Calculated properties

Within r2SCAN, Sc8IrAl2 (space group No. 71) is found to have a n(Sc 3d) per atom summed over filled states of 1.9, a normalized first moment of the occupied Sc 3d projected density of states about EF of -1.48 eV, a n(Ir 5d) per atom summed over filled states of 8.0, a normalized first moment of the occupied Ir 5d projected density of states about EF of -3.35 eV, a n(Al 3p) per atom summed over filled states of 2.9 and a normalized first moment of the occupied Al 3p projected density of states about EF of -1.94 eV. CaAuGa3 (space group I4mm) was studied in r2SCAN, where its n(Au 5d) per atom summed over filled states equals 9.6, its normalized first moment of the occupied Au 5d projected density of states about EF equals -5.26 eV, its n(Ga 4s) per atom summed over filled states equals 1.2, its normalized first moment of the occupied Ga 4s projected density of states about EF equals -6.47 eV, its n(Ga 4p) per atom summed over filled states equals 2.4 and its normalized first moment of the occupied Ga 4p projected density of states about EF equals -3.44 eV. NdNiGa2 (space group No. 65) was studied in r2SCAN, where its n(Nd 5d) per atom summed over filled states equals 2.1, its normalized first moment of the occupied Nd 5d projected density of states about EF equals -2.16 eV, its n(Ni 3d) per atom summed over filled states equals 8.8, its normalized first moment of the occupied Ni 3d projected density of states about EF equals -1.94 eV, its n(Ga 4s) per atom summed over filled states equals 1.1 and its normalized first moment of the occupied Ga 4s projected density of states about EF equals -6.54 eV. Fe2Pd4Cu3 (space group No. 12) was studied in r2SCAN, where its n(Fe 3d) per atom summed over filled states equals 6.4, its normalized first moment of the occupied Fe 3d projected density of states about EF equals -3.75 eV, its n(Pd 4d) per atom summed over filled states equals 9.4, its normalized first moment of the occupied Pd 4d projected density of states about EF equals -3.30 eV, its n(Cu 3d) per atom summed over filled states equals 9.8 and its normalized first moment of the occupied Cu 3d projected density of states about EF equals -2.67 eV.